DFT results

tetragonal CaLa (P4/mmm, No. 123); PBE (remark: doubtful: the cell and its end members may not have kept one structure); mixing energy relative to Ca and La in the Fm$\bar{3}$m structure: 101.0 meV per atom